Computed values

## ReO3-type WO3, -3% (110) biaxial strain, out-of-plane dimension fixed
HSE06@PBE results
calculated band-gap energy: 2.16 eV
experiment: unstrained WO3 (P21/c): band gap = 2.7 eV (indirect)